First-principles data

ωB97M-V//r2SCAN+rVV10 with a CCSD(T) cluster correction run on hydroxylated α-cristobalite SiO₂(101) with 4.9 single silanols per nm², reaction O-H* + SiMe3(NMe2) + H2O → O-SiMe3* + HNMe2 + H2O (first ligand exchange), 1.63 nm² surface cell (remark: not checked against measurements) finished: co-adsorption energy of both molecules before reaction (negative if bound) = -1.59 eV, reaction energy (from the separated reactants to the separated products) = -1.02 eV, reaction energy (from the separated reactants to the adsorbed products, before desorption) = -2.03 eV, desorption energy of both gaseous products = 1.01 eV